Crystal & Space group & Method & Remark & Result \\
\hline
PbZn$_{2}$GeO$_{6}$ & R3, No. 146 & r2SCAN meta-GGA & - & mean atomic volume 11.0 A^3/atom \\
BiCuS & P1 & HSE06 with spin-orbit coupling & - & HSE06 band gap reduction due to spin-orbit coupling 0.13 eV \\
Sr$_{5}$Ti$_{2}$O$_{9}$ & I4/mmm, No. 139 & r2SCAN+U & - & volumetric mass density 4.94 g/cm³; decomposition energy (negative if stable) 28 meV per atom \\
Pb$_{2}$CuBS$_{4}$ & I$\bar{4}$, No. 82 & r2SCAN meta-GGA & - & calculated band-gap energy 0.64 eV \\
CaLaGaGeTe2 & R-3m & r2SCAN meta-GGA & - & magnetic moment 0.00 μB/atom \\
Er$_{2}$Mg$_{2}$Ru & I4/mmm, No. 139 & r2SCAN meta-GGA & 4f moments left out & magnetic moment 0.00 μB/atom \\
Ag$_{2}$CdO$_{4}$ & I4$_{1}$/amd, No. 141 & r2SCAN meta-GGA & - & E$_{form}$ -0.35 eV atom⁻¹ \\
W$_{7}$Re$_{2}$B$_{4}$C$_{7}$ & P3m1, No. 156 & r2SCAN meta-GGA & - & E$_{form}$ -0.23 eV atom⁻¹ \\